First-principles data

Cs₂CuNbTe₄ in Pca2₁, temperature: 300 | r2SCAN | maximum directional lattice thermal conductivity at 300 K from the Boltzmann transport equation with r2SCAN 0.19 W/(m K) | isotopically pure average lattice thermal conductivity at 300 K (r2SCAN, BTE) 0.17 W/(m K) | Γ_4ph/Γ_total of heat-carrying phonons at 300 K (r2SCAN, BTE) 15.0 % | phonon MFP at 50% of cumulative κ_L at 300 K from the Boltzmann transport equation with r2SCAN 8.6 nm | BTE-calculated LTC along the a axis at 300 K using r2SCAN 0.17 W/(m K) | phonon thermal conductivity along b at 300 K from r²SCAN Boltzmann transport calculations 0.15 W/(m K)
chalcopyrite MgSnAs₂, temperature: 300 | r²SCAN+rVV10 | maximum directional lattice thermal conductivity at 300 K from the Boltzmann transport equation with r2SCAN 13.36 W/(m K) | isotopically pure average lattice thermal conductivity at 300 K (r2SCAN, BTE) 13.26 W/(m K) | Γ_4ph/Γ_total of heat-carrying phonons at 300 K (r2SCAN, BTE) 11.1 % | phonon MFP at 50% of cumulative κ_L at 300 K from the Boltzmann transport equation with r2SCAN 274.1 nm | BTE-calculated LTC along the a axis at 300 K using r2SCAN 12.82 W/(m K) | phonon thermal conductivity along b at 300 K from r²SCAN Boltzmann transport calculations 12.82 W/(m K)